Formula	Symmetry	Theory	Remark	Structural energy difference relative to the C2/c form [meV per atom]
strontium dioxide (SrO<sub>2</sub>)	P4<sub>2</sub>/mnm, tetragonal	BEEF-vdW	-	93.21
elemental selenium (Se)	P3<sub>1</sub>21, trigonal	OFR2	doubtful: it includes the strain energy of another functional's geometry	-82.70